First-principles data

Calculations on LaRuRhGa2 (I-4m2) with r2SCAN yield an electrons per atom (filled shells, La 5d) of 1.9, a band centre from the Fermi level (filled shells, La 5d) of -2.80 eV, an electrons per atom (filled shells, La 4f) of 0.2, a band centre from the Fermi level (filled shells, La 4f) of -1.80 eV, an electrons per atom (filled shells, Ru 4d) of 7.5 and a band centre from the Fermi level (filled shells, Ru 4d) of -1.95 eV. Calculations on Al7U4Si5 (I4/mmm) with r2SCAN yield a sizes of spin moments (with spin-orbit coupling, U) of 1.76 μB. With r2SCAN, we obtain for IrRuHf2 (P4/mmm) an electrons per atom (filled shells, Hf 5d) of 2.9, a band centre from the Fermi level (filled shells, Hf 5d) of -3.64 eV, an electrons per atom (filled shells, Ru 4d) of 7.4, a band centre from the Fermi level (filled shells, Ru 4d) of -3.20 eV, an electrons per atom (filled shells, Ir 5d) of 7.9 and a band centre from the Fermi level (filled shells, Ir 5d) of -3.80 eV. With r2SCAN+rVV10, we obtain for RhTl2KCl6 (P21/c) a field gradient Vzz (Rh) of -0.79 ×10²¹ V/m² and a field gradient's asymmetry (Rh) of 0.10.